[WC] CaCdBr2 (R-3m): electron effective mass = 0.53 m₀
[GGA-PBEsol] PbCd3Se2Te2 (Cm): electron effective mass = 0.21 m₀
[r2SCAN meta-GGA] CsTlIn2Cl4 (P2/m) (remark: doubtful): electron effective mass = 0.46 m₀
[PBEsol+D3] Ca2CdZn3Te6 (P3m1): electron effective mass = 0.13 m₀
[MS0] CsRbCa2Bi2 (P4mm): electron effective mass = 0.17 m₀
[mTASK] NaKSe (R-3m): electron effective mass = 0.41 m₀
[SCAN+rVV10] ScZn2SbSO5 (P1): electron effective mass = 0.31 m₀
[TASK] In4Al3P6Bi (Cm) (remark: doubtful): electron effective mass = 0.16 m₀
[r2SCAN meta-GGA] RbNaAu4P2 (I-4): electron effective mass = 0.35 m₀
[rVV10] Po3SeS5 (P1): electron effective mass = 0.24 m₀
[DFT-LDA] Al2Ga2P2AsSb (Pmm2): electron effective mass = 0.16 m₀
[HSEsol] SrPbCdO2Br2 (Cm): electron effective mass = 0.68 m₀
[GGA-PBEsol] YLuVAsO8 (I-4m2): electron effective mass = 2.12 m₀
[DFT-LDA] Al5P2AsBi2 (I-4m2): electron effective mass = 0.20 m₀
[HSE06 hybrid DFT] In3Al2P4Sb (Imm2): electron effective mass = 0.14 m₀
[SG4] Na2SnCl4F2 (C2/m): electron effective mass = 0.62 m₀
[r²SCAN+D3(BJ)] BaSrMg2SeS3 (Pmm2): electron effective mass = 0.47 m₀
[BEEF-vdW] YLuInF7 (Amm2): electron effective mass = 1.04 m₀
[DFT-LDA] filled beta-cristobalite-type CsTaN2: electron effective mass = 0.36 m₀
[r²SCAN+rVV10] WMo2STe5 (Cm): electron effective mass = 0.61 m₀
[r2SCAN meta-GGA] Li2SrPbBi2 (P-3m1): electron effective mass = 0.08 m₀
[r2SCAN meta-GGA] ordered Zn0.5Cd0.5P2 (Pc): electron effective mass = 0.55 m₀
[GGA-PBEsol] Lu2GaAl2N5 (I-4m2): electron effective mass = 0.27 m₀
[GGA-PBEsol] Cs3KMoWO8 (P3m1): electron effective mass = 3.78 m₀